K2CdPb [Cmcm], at 300 K | r²SCAN | cutoff frequency for 50% of the phonon heat transport: 21 cm⁻¹ | cutoff frequency for 90% of the phonon heat transport: 80 cm⁻¹
MgCd4Te5 [No. 160], at 300 K | r²SCAN+rVV10 | cutoff frequency for 50% of the phonon heat transport: 23 cm⁻¹ | cutoff frequency for 90% of the phonon heat transport: 59 cm⁻¹
ThAgPO [No. 129], at 300 K | r²SCAN (remark: These force constants put the top of the spectrum at 499 cm⁻¹, where frozen waves give 563, so the fit is doubtful) | cutoff frequency for 50% of the phonon heat transport: 74 cm⁻¹ | cutoff frequency for 90% of the phonon heat transport: 320 cm⁻¹
MgMn2(BO3)2 [No. 148], at 600 K | r²SCAN+U | cutoff frequency for 50% of the phonon heat transport: 87 cm⁻¹ | cutoff frequency for 90% of the phonon heat transport: 376 cm⁻¹
SrScRuO6 [P312], at 300 K | r²SCAN | cutoff frequency for 50% of the phonon heat transport: 53 cm⁻¹ | cutoff frequency for 90% of the phonon heat transport: 167 cm⁻¹
CdSeO3 [No. 62], at 600 K | r²SCAN | cutoff frequency for 50% of the phonon heat transport: 55 cm⁻¹ | cutoff frequency for 90% of the phonon heat transport: 158 cm⁻¹
Hf7ZrO16 [No. 1], at 300 K | r²SCAN | cutoff frequency for 50% of the phonon heat transport: 63 cm⁻¹ | cutoff frequency for 90% of the phonon heat transport: 202 cm⁻¹
Ba3MgRu2O9 [No. 164], at 600 K | r²SCAN | cutoff frequency for 50% of the phonon heat transport: 62 cm⁻¹ | cutoff frequency for 90% of the phonon heat transport: 204 cm⁻¹
RbLuBeF6 [P21/m], at 600 K | r²SCAN | cutoff frequency for 50% of the phonon heat transport: 46 cm⁻¹ | cutoff frequency for 90% of the phonon heat transport: 246 cm⁻¹
Y6Al2SiS14 [P3], at 300 K | r²SCAN | cutoff frequency for 50% of the phonon heat transport: 43 cm⁻¹ | cutoff frequency for 90% of the phonon heat transport: 90 cm⁻¹
PbGa2O4 [No. 40], at 300 K | r²SCAN | cutoff frequency for 50% of the phonon heat transport: 47 cm⁻¹ | cutoff frequency for 90% of the phonon heat transport: 279 cm⁻¹
Na2ZnGe2Se6 [No. 140], at 300 K | r²SCAN+rVV10 | cutoff frequency for 50% of the phonon heat transport: 30 cm⁻¹ | cutoff frequency for 90% of the phonon heat transport: 109 cm⁻¹